Calculated properties

r2SCAN+rVV10 gives Ge–Te–Se glass (5 at.% Ge, 89 at.% Te and 6 at.% Se) (remark: a learned potential made the glass; this method failed its lab check; its conductivities tend to be low) a diffuson thermal conductivity (Allen-Feldman) at room temperature of 0.139 W m⁻¹ K⁻¹ and a coefficient of thermal diffusivity at room temperature of 0.124 mm²/s.
r2SCAN+rVV10 predicts that amorphous In95Ge5 oxide (remark: a learned potential made the glass; this method failed its lab check; its conductivities tend to be low) has a diffuson thermal conductivity (Allen-Feldman) at room temperature of 0.793 W m⁻¹ K⁻¹ and a coefficient of thermal diffusivity at room temperature of 0.321 mm²/s.
r2SCAN+rVV10 predicts that SrAlSiOx glass (Sr:Al:Si = 37:33:30) (remark: a learned potential made the glass; this method failed its lab check; its conductivities tend to be low) has a diffuson thermal conductivity (Allen-Feldman) at room temperature of 0.676 W m⁻¹ K⁻¹ and a coefficient of thermal diffusivity at room temperature of 0.347 mm²/s.
r2SCAN+rVV10 predicts that Sb–Te–Se glass (23 at.% Sb, 39 at.% Te and 38 at.% Se) (remark: a learned potential made the glass; this method failed its lab check; its conductivities tend to be low) has a diffuson thermal conductivity (Allen-Feldman) at room temperature of 0.150 W m⁻¹ K⁻¹ and a coefficient of thermal diffusivity at room temperature of 0.123 mm²/s.